Simulation summary

niobium diarsenide (C2/m), (001) plane strained biaxially by +0.5% by r²SCANh+SOC -> energy relative to the unstrained cell 0.836 meV/atom, mean in-plane stress, positive in tension 1.484 GPa
Au6LiAg (Cmmm), [010] axis strained by +1.5%, remaining dimensions unchanged by MACE-MPA-0 (machine-learned potential) -> energy relative to the unstrained cell 1.517 meV/atom, uniaxial stress, positive in tension 1.807 GPa
RhIn2 (Cmc21), -3% uniaxial strain along [001] by MACE-MPA-0 (machine-learned potential) -> energy relative to the unstrained cell 3.494 meV/atom, uniaxial stress, positive in tension -1.628 GPa
Sr2AlAsO6 (Fm-3m), -1% uniaxial strain parallel to [111] by GGA-PBEsol -> energy relative to the unstrained cell 1.381 meV/atom, uniaxial stress, positive in tension -3.770 GPa
BaSr2ZrAl2O9 (P-3m1), (0001) plane strained biaxially by -1% by PET-OMat-S (machine-learned potential) -> energy relative to the unstrained cell 2.135 meV/atom, mean in-plane stress, positive in tension -2.721 GPa
Mg2Zn2S3Te (R3m), (0001) plane strained biaxially by -0.75% by TM (remark: doubtful: the cell isn't fully relaxed) -> energy relative to the unstrained cell 1.181 meV/atom, mean in-plane stress, positive in tension -0.821 GPa
KTaAs2 (I-42d), (001) plane strained biaxially by +1.6%, remaining dimensions unchanged by r²SCAN -> energy relative to the unstrained cell 3.256 meV/atom, mean in-plane stress, positive in tension 0.922 GPa
CuZn2GaTe4 (I-42m), -1.6% biaxial strain in the (100) plane by Hartree-Fock -> energy relative to the unstrained cell 3.438 meV/atom, mean in-plane stress, positive in tension -1.088 GPa
Sc3ZnAl2 (P4/mmm), (110) plane strained biaxially by -1.5% by MACE-MPA-0 (machine-learned potential) -> energy relative to the unstrained cell 5.009 meV/atom, mean in-plane stress, positive in tension -2.851 GPa
two-layer pseudowollastonite (calcium metasilicate) (C2/c), (001) plane strained biaxially by -1% by rigid-ion Morse (force field) -> energy relative to the unstrained cell 0.566 meV/atom, mean in-plane stress, positive in tension -0.714 GPa
strontium carbonate (R3m), +1.5% uniaxial strain parallel to [0001] by r²SCAN -> energy relative to the unstrained cell 0.167 meV/atom, uniaxial stress, positive in tension 0.626 GPa
GeSi2 (I41/amd), (001) plane strained biaxially by +0.8% by GGA-PBEsol -> energy relative to the unstrained cell 1.285 meV/atom, mean in-plane stress, positive in tension 1.226 GPa